Compound & Space group & System & Theory & Remark & Result \\
\hline
Ba$_2$RuInO$_6$ & No. 225 & biaxial ε$_∥$ = +1.5%, (111) plane & AM05 & not the ground state & highest spin moment of any atom 1.817 Bohr magnetons \\
InBiO$_2$ & No. 194 & biaxial ε$_∥$ = -3.6%, (11$\bar{2}$0) plane & r2SCAN & - & lattice parameter a 3.294 angstrom; cell parameter along the c axis 13.32 angstrom; density 9.124 g cm⁻³; average nearest-neighbor distance 2.184 angstrom; shortest In–neighbor distance in the first coordination shell 2.143 angstrom; maximum distance from In to its first-shell neighbors 2.213 angstrom \\
LiZn2GaO4 & I-42m & - & HSE06 & - & theoretical VBM–CBM gap 3.56 eV \\
CaGaPO & No. 156 & - & PBEsol+D3(BJ) & - & volume 17.3 Å³/atom \\
LiHfPtAl & No. 216 & - & WC & - & volume 15.5 Å³/atom \\
MgLaNi$_2$P$_2$ & No. 164 & (11$\bar{2}$0) biaxial strain, ε$_∥$ = -1.5%, ε$_⊥$ = 0 & MACE-MPA-0 (machine-learned potential) & - & frequency of the lowest Γ-point optical mode (negative values denote imaginary frequencies) 98.28 cm^-1 \\
W$_2$NiAl$_3$ & No. 166 & uniaxial strain ε = -4.5% along [0001] & PBEsol & - & frequency of the lowest Γ-point optical mode (negative values denote imaginary frequencies) 119.2 cm^-1 \\
Ca$_2$CdIBr$_5$ & No. 8 & - & rVV10 & without LO-TO splitting & highest optical phonon frequency at Γ 228 cm^-1 \\
chalcopyrite AgGaTe$_2$ & - & under +1.2% shear between [100] and [001] & PBEsol & - & frequency of the lowest Γ-point optical mode (negative values denote imaginary frequencies) 31.13 cm^-1 \\
CaCrOSe & No. 31 & - & PBEsol & - & density of states within about 0.4 eV of the Fermi energy 0.600 states/eV per atom; highest Gamma-point phonon wavenumber of the calculated cell 555.9 cm^-1; highest spin moment of any atom 2.593 Bohr magnetons \\
MgY$_2$HfO$_6$ & No. 148 & - & PBEsol & - & theoretical VBM–CBM gap 4.54 eV \\
AlB2-type YSi$_2$ & - & - & PBEsol & - & frequency of the lowest Γ-point optical mode (negative values denote imaginary frequencies) 137.2 cm^-1 \\
TiNb$_2$Co$_6$Ga$_3$ & No. 71 & - & PBEsol & - & volume 12.5 Å³/atom \\
Na$_3$HCl$_2$ & No. 164 & - & r2SCAN & doubtful & hole effective mass (harmonic mean over directions) 2.285 m_e \\
Ti3InB & Pm-3m & - & PBEsol & - & directionally averaged bare plasma frequency 3.062 eV; direction-averaged resistivity scaling figure of merit (ρ$_{0λ}$) 14.79 10⁻¹⁶ Ω m²; Poisson's ratio from the Hill-averaged bulk and shear moduli 0.204; longitudinal wave velocity of the polycrystalline aggregate 6.864 km/s; polycrystalline shear wave velocity 4.184 km/s; Debye characteristic temperature from elastic data 549.0 K \\
ordered In$_2$S$_{2.5}$Te$_{0.5}$ & No. 12 & - & MACE-MPA-0 (machine-learned potential) & - & volume 25.5 Å³/atom \\
ordered Al$_2$Se$_{0.5}$S$_{2.5}$ & No. 8 & - & rVV10 & - & Voigt–Reuss–Hill shear modulus 23.47 GPa; Hill Young's modulus E$_H$ 59.65 GPa; highest Gamma-point phonon wavenumber of the calculated cell 508.5 cm^-1; Al$_2$Se$_3$–Al$_2$S$_3$ mixing energy (P3m1 endmembers as reference) 1.383 meV per atom; Poisson's ratio from the Hill-averaged bulk and shear moduli 0.271 \\
AuAlS2 & P2/c & +0.75% uniaxial strain along [001] & N12 & - & strain energy E$_s$ 0.308 meV per atom; uniaxial stress σ (positive in tension) 0.900 GPa \\
CaZn$_2$In & No. 225 & - & PBEsol & - & frequency of the lowest Γ-point optical mode (negative values denote imaginary frequencies) 114.0 cm^-1; e-ph coupling constant 0.365; average distance an electron travels between collisions at 300 K 13.16 nm \\
SrGe$_4$Se$_5$ & No. 71 & - & optB88-vdW & doubtful: it includes the strain energy of another functional's geometry & enthalpy of formation -0.61 eV atom⁻¹ \\
Au1 Cu2 Mg1 & P4/mmm, No. 123 & - & PBEsol & - & bulk modulus K 123 GPa \\
NbMo & No. 65 & - & r2SCAN & - & density of states within about 0.2 eV of the Fermi energy 0.609 states/eV per atom; mean Fermi velocity ⟨v$_F$⟩ 7.690 10⁵ m/s; directionally averaged bare plasma frequency 8.180 eV; direction-averaged resistivity scaling figure of merit (ρ$_{0λ}$) 6.536 10⁻¹⁶ Ω m² \\
LaPdAu2 & R3m & - & optB88-vdW & - & volume 22.4 Å³/atom \\
CaIrSn & No. 129 & - & v2-sregTM & - & theoretical VBM–CBM gap 0.00 eV \\
Ga$_2$Se$_2$Te & No. 166 & - & LDA & - & elastic modulus C$_{33}$ 35.82 GPa; elastic modulus C$_{44}$ 10.30 GPa; Poisson's ratio from the Hill-averaged bulk and shear moduli 0.309 \\
Cd$_4$PbTe$_5$ & No. 160 & - & r2SCAN & without LO-TO splitting & highest optical phonon frequency at Γ 153 cm^-1 \\
LiSrBi & P4/nmm & - & PBEsol & - & elastic modulus C$_{13}$ 21.41 GPa; elastic modulus C$_{33}$ 42.88 GPa; elastic modulus C$_{44}$ 23.12 GPa; Poisson's ratio from the Hill-averaged bulk and shear moduli 0.216; longitudinal wave velocity of the polycrystalline aggregate 3.243 km/s; polycrystalline shear wave velocity 1.952 km/s \\
HfZrPtTe$_5$S & No. 8 & - & BLYP & doubtful: it includes the strain energy of another functional's geometry & HfZrPtS$_6$–HfZrPtTe$_6$ mixing energy (Cm endmembers as reference) 35.78 meV per atom \\
Rb$_2$CaZnF$_6$ & No. 225 & - & PBEsol & - & enthalpy of formation -3.02 eV atom⁻¹ \\
Cs$_2$Bi$_2$O$_5$ & No. 1 & - & PBEsol & doubtful & length of lattice vector b 6.588 angstrom; cell parameter along the c axis 6.870 angstrom; average nearest-neighbor distance 2.271 angstrom; mean bond length at the Cs site for 6-fold coordination 3.178 angstrom \\
Ba4ZnCd & Cmmm & - & vdW-DF-C09 & doubtful: it relaxed to a cell whose proportions differ from the given one's by over 8% & density of states within about 0.4 eV of the Fermi energy 0.884 states/eV per atom \\
Ta$_3$VNb$_2$Ru$_2$ & No. 69 & - & HSE06 & - & volume 16.0 Å³/atom \\